- Si-doped tetragonal Hf$_{0.5}$Zr$_{0.5}$O$_2$ (P42/nmc) with 6.25% of the cation sites substituted, clamped to the polar phase's (111) plane at 0% biaxial strain, in its own lowest orientation, one quasi-random Hf15Zr15Si2O64 cell: DFT (LDA) (remark: not checked against measurements; the tetragonal cell is distorted, and is tetragonal only on average) direction-averaged optical permittivity 5.21